Simulation summary

Q: What does r2SCAN give for La₂Ir₄CuSi₃ (lanthanum iridium copper silicide) (P-4m2)?
A: The 5d orbital population per La atom (occupied states) is 2.2, the lanthanum 5d band centre (filled states only, Fermi level at zero) is -3.17 eV, the 4f orbital population per La atom (occupied states) is 0.2, the lanthanum 4f band centre (filled states only, Fermi level at zero) is -2.26 eV, the 5d orbital population per Ir atom (occupied states) is 8.1 and the iridium 5d band centre (filled states only, Fermi level at zero) is -3.22 eV.

Task: estimate the r2SCAN+rVV10 result for In₃SnSe₄ (indium tin selenide) (I4/mmm) (remark: metallic, and in good metals electrons carry most of the heat).
Answer: B/G 3.22, longitudinal sound velocity 3.61 km/s, transverse elastic wave velocity vt 1.69 km/s, Debye sound velocity vD 1.90 km/s, ΘD 193 K and minimum lattice thermal conductivity 0.45 W/m-K

Task: estimate the r2SCAN result for CuMnPa₂O₈ (copper manganese protactinium oxide) (P1).
Answer: energy above hull (E_hull) 74 meV atom⁻¹, cohesion energy 6.35 eV atom⁻¹, D_calc 8.42 g cm⁻³ and DFT+SOC formation energy -2.818 eV atom⁻¹

Q: What does r2SCAN+rVV10 give for C₁₈H₂₆Cl₂N₂ (P-1)?
A: The energy above hull (E_hull) is 128 meV atom⁻¹, the cohesion energy is 4.58 eV atom⁻¹ and the D_calc is 1.32 g cm⁻³.